First-principles data

A Zn atom (with a share of the trapped electrons; neighbours O at 1.93, 1.95 and 2.01 Å; nearest metal Zn at 2.62 Å; 4.1 Å from the defect) at interstitial H (charge -1; as a hydroxyl; nearest metals Zn at 2.5 Å, Ga at 2.6 Å, Zn at 2.6 Å, Ga at 2.8 Å and In at 2.8 Å) in a-InGaZnO$_{4}$ obtained at a quenching rate of 270 K ps⁻¹ was studied in r2SCAN (remark: not checked against measurements; a learned potential made the glass; it may ionize in a larger cell; metals trap two of the electrons, and in HSE06 such forms are almost never as stable as charge +1; without the cell's charged background, about 0.2 eV higher per unit of positive charge; with the core hole its sign may differ), where its initial-state Zn 1s binding-energy shift (relative to its element's mean in the defect-free film) equals 0.44 eV and its initial-state Zn 1s binding-energy shift (relative to the same atom without the defect) equals 0.23 eV.